formula, symmetry, functional, density of states at the Fermi energy [per eV per atom]
Y₃Co₁₃B₂, "P6/mmm, No. 191", r2SCAN meta-GGA, 0.91